{"compound": "PtPdSe4", "space_group": "C2/m", "method": "r2SCAN+D3(BJ)", "d_min(Pt–first shell) [Å]": 2.508, "longest Pt bond length in the first coordination shell [Å]": 2.515}
{"compound": "PtTe5", "space_group": "P2/m, no. 10", "method": "DFT-r2SCAN", "d_min(Pt–first shell) [Å]": 2.720, "longest Pt bond length in the first coordination shell [Å]": 2.730}
{"compound": "Sn2Pt2S7Te", "space_group": "Cm, no. 8", "method": "DFT-HSE06", "d_min(Pt–first shell) [Å]": 2.366, "longest Pt bond length in the first coordination shell [Å]": 2.633}
{"compound": "Li2PtO3", "space_group": "C2/m, no. 12", "method": "DFT-r2SCAN", "d_min(Pt–first shell) [Å]": 2.026, "longest Pt bond length in the first coordination shell [Å]": 2.035}